Computed values

freestanding HfO2 membrane with (001) faces and 6 cation layers, derived from the polar oIII polymorph (Pca2_1), polar axis c, with 2 HCl taken up on each face per 26 Å² cell, faces named by its polarization as cut by one-shot HSE06 on r²SCAN+rVV10 orbitals and geometries (remark: not checked against measurements; the film left that phase as it relaxed, and what it became depends on the search) => surface excess energy per unit area relative to the parent crystal and gaseous HCl at 0 K, averaged over both sides -0.042 J/m², relative energy ΔE taking the bulk m-phase (P21/c) and isolated HCl at 0 K as zero 60.4 meV per cation
freestanding ZrO2 membrane with (001) faces and 8 cation layers, derived from the polar oIII polymorph (Pca2_1), polar axis c, bare, faces named by its polarization as cut by one-shot HSE06 on r²SCAN+rVV10 orbitals and geometries (remark: not checked against measurements; the film left that phase as it relaxed, and what it became depends on the search) => slab energy in excess of the bulk crystal divided by the total area of both surfaces 1.334 J/m², E − E(bulk monoclinic P21/c) 340.2 meV per cation
a free-standing (001) film of 4 cation layers cut from tetragonal (P42/nmc) Hf0.5Zr0.5O2, indexed on a 3.6 × 3.6 × 5.2 Å cell, Hf and Zr in alternate planes, with 2 × (O replaced by 2 F) on each face per 26 Å² cell by one-shot HSE06 on r²SCAN+rVV10 orbitals and geometries (remark: not checked against measurements; the film left that phase as it relaxed, and what it became depends on the search) => excess energy normalised to surface area, averaged over both sides, taking the crystal and free HF and H2O at 0 K as zero -1.250 J/m², ΔE vs. bulk m-phase (P21/c) and free HF and H2O at 0 K -374.5 meV per cation, oxygen-to-fluorine substitution energy of the bare film per O replaced by 2 F (reactant HF, byproduct H2O, negative if favorable) -2.025 eV